DFT results

monoclinic Al3 Ga2 In1 N6 in #8
functional: rSCAN
calculated width of the largest electronic gap close to EF: 2.620 eV
calculated highest occupied to lowest unoccupied eigenvalue gap: 2.620 eV

Mg2AuAgZn2 in P-6m2, Cd substituting for Zn (next to 3 Au), 1 in 12
functional: PBE
DOS within ~0.4 eV of EF: 0.262 states/eV per atom